1. bare amorphous InGaZnO$_{4}$ substrate, C atom (in C2H3O2; bonded to 3 H and C) of reacted acetic acid (split into C2H3O2 (on In and Zn) and H (on O)), areal coverage of 0.86 per square nanometer: HSE06 ΔSCF on r2SCAN+rVV10 geometries (remark: not checked against measurements; one small patch, and a learned potential made the glass; other products may be lower) ΔBE(C 1s) vs. C bonded to 3 H and C in AcOH(g) -0.32 eV
2. hcp Ru (10-11)[1-210] symmetric tilt grain boundary containing W, A = 0.66 nm² per solute: r²SCAN (remark: not checked against measurements) E$_{seg}$^FS (substitutional site in bulk Ru → most stable site on either fracture surface, negative = bound) -0.30 eV
3. monoclinic ZrO2 (P21/c), interstitial F next to interstitial H, in its lowest form at each charge: r²SCAN (remark: the supercell may bias an open shell's anisotropy; not checked against measurements) slope of defect formation energy vs. (001) biaxial tensile strain, charge state +1, Fermi level at VBM -34 meV/%, linear coefficient of E$_{f}$(ε) for uniaxial stress in the [100] direction, ε > 0 in tension, charge state +1, ε$_{F}$ at the VBM 45 meV/%
4. a parallel bilayer of BN in Ab Bc stacking, sites lettered from the bottom, anions in capitals, in an applied vertical field D/ε0, positive upward, atoms held fixed: HSE06 on r2SCAN+rVV10 geometries (remark: not checked against measurements) out-of-plane electronic sheet polarizability divided by ε_0 (slope of the potential step as a function of field) 4.04 angstrom
5. low quartz (silicon(IV) oxide), silicon-site niobium (NbSi), total magnetic moment 2 μB for q = -1 and 1 μB for q = -2: HISS (remark: one vibration describes it poorly; such values missed their lab check) Huang–Rhys factor in charge state -1, starting from the geometry of charge state -2 81, effective mode energy in charge state -1, one-dimensional -1/-2 configuration coordinate 46 meV, effective mode energy in charge state -2, one-dimensional -1/-2 configuration coordinate 43 meV, full width at half maximum of the emission band at 0 K for hole capture at charge -2 0.56 eV
6. the reaction hfac* + CH3OH* → Hhfac* + CH3O* on Rh(111), Hhfac: hexafluoroacetylacetone (enol), hfac: hexafluoroacetylacetonate: optB88-vdW//rev-vdW-DF2 (remark: not checked against measurements) reaction energy with each species adsorbed separately -0.10 eV
7. pristine Mo(110), reaction Ru(chd)(CO)3 → Ru(CO)3* + chd* (Ru(chd)(CO)3 = tricarbonyl(1,3-cyclohexadiene)ruthenium), surface cell area 1.12 nm², p = 10 Pa: transition-state theory on optB88-vdW//r2SCAN+rVV10 (remark: r2SCAN+rVV10 missed its lab check on sticking probabilities; crowded by its periodic images; from a constrained structure, not a true saddle; with estimated vibrations) common logarithm of the net per-site reaction rate in s⁻¹ at 150 °C, competition from other reactions ignored 1.8, common logarithm of the net per-site reaction rate in s⁻¹ at 250 °C, competition from other reactions ignored 3.7, common logarithm of the net per-site reaction rate in s⁻¹ at 350 °C, competition from other reactions ignored 3.6, common logarithm of the net per-site reaction rate in s⁻¹ at 450 °C, competition from other reactions ignored 3.2
8. monoclinic hafnium(IV) oxide, hafnium-site zirconium (ZrHf), total magnetic moment 0 μB for q = 0 and 1 μB for q = -1: HISS (remark: the host also self-traps holes; such values missed their lab check) E$_{em}$ for hole capture at q = -1 (vertical, if radiative) 5.33 eV
9. wurtzite GaN (P63mc), Nb on Ga's site, charge +2, no free-carrier scattering, 1e20 defects/cm³, 300 K, relaxation-time approximation: PBEsol (partly with r2SCAN force constants) + T-matrix and Boltzmann transport (remark: the same calculation in r2SCAN missed its lab check on dopants that give free carriers; the defect's scattering is probably a little low; from a small supercell, whose images affect the defect strongly) phonon frequency at 50% cumulative lattice thermal conductivity 2.4 THz, MFP below which phonons contribute 50% of the lattice thermal conductivity 660 nm
10. Ge-doped SrTiO$_{3}$ perovskite (1 Ge replacing Ti per 8 f.u.), SG R-3, σ$_{ij}$ = 0, pseudocubic a ≤ b ≤ c: r2SCAN+rVV10 (remark: not checked against measurements; functionals disagree on whether it's polar; its symmetry isn't settled; omits the quantum motion that keeps real SrTiO3 non-polar; includes local shifts around the defects) ionic polarization calculated from formal charges 0.0 μC cm⁻²
11. a single C adatom on bare tetragonal W2N(001), of the β-Mo2N type: transition-state theory on RPBE with rev-vdW-DF2's prefactor (remark: the same calculation in r2SCAN+rVV10 missed its lab check on barriers; the adatom is metastable, as it's lower once it enters or rearranges the surface; the surface is metastable, as it has a lower form) site-to-site jump frequency per path along the easiest direction at 25 °C 7.6e-07 s⁻¹, site-to-site jump frequency per path along the easiest direction at 100 °C 0.0051 s⁻¹, site-to-site jump frequency per path along the easiest direction at 250 °C 120 s⁻¹, site-to-site jump frequency per path along the easiest direction at 400 °C 30000 s⁻¹
12. rupture of the Si–N linkage upon OH⁻ attack on Si(NH$_{2}$)$_{2}$F–NHSiH$_{3}$ (a molecular model of silicon nitride) in aqueous media, no further explicit waters, etchant at 1 mol/L, associative path: B3LYP-D4/C-PCM (remark: this method missed its lab check; with so few waters the separated reactants lie too high, so the etchant seems too reactive; ωB97M-V's Si-N barriers are far below those from measured etch rates) Gibbs energy change at 25 °C on going from the structure at the foot of the ωB97M-V barrier to the one at its top 69.8 kJ/mol